With PBEsol on r2SCAN+rVV10 geometries, we obtain for a free-standing (100) film of 6 cation layers cut from polar orthorhombic (Pca21) HfO2 (polar axis c, 1×2 cell, bare, doped with 2 Y for Hf and 1 O vacancy per 51 Å² cell, dopants in the outermost cation layer) (remark: not checked against measurements; the doped film is only metastable) a solution energy with chemical potentials set by bixbyite-type Y2O3 and m-HfO2 of 0.089 eV per Y and a change in the vacuum level difference across the slab relative to the undoped slab (surface closer to the dopants minus surface farther away) of -1.15 eV.
With LDA on r2SCAN+rVV10 geometries, we obtain for a freestanding ZrO2 membrane with (-111) faces and 6 cation layers, derived from the monoclinic P21/c polymorph (bare, defects per 44 Å²: 2 Y on Zr and 1 V_O, dopant position: middle layers) (remark: not checked against measurements) a solution energy with chemical potentials set by bixbyite-type Y2O3 and m-ZrO2 of 0.635 eV per Y and an absolute change in vacuum-level offset upon doping of 0.37 eV.
Calculations on an isolated slab with 6 metal-atom layers built from bulk ferroelectric Pca21 Hf0.5Zr0.5O2 in the (100) orientation (polar axis c, Hf and Zr in alternate planes, 1×2 cell, bare, doped with 2 Y for Hf and 1 O vacancy per 51 Å² cell, dopants in the outermost cation layer at the face with the lower vacuum level before doping) with one-shot HSE06 on r2SCAN+rVV10 orbitals and geometries (remark: not checked against measurements; the doped film is only metastable) yield a solution energy with chemical potentials set by bixbyite-type Y2O3 and m-HfO2 of 0.209 eV per Y.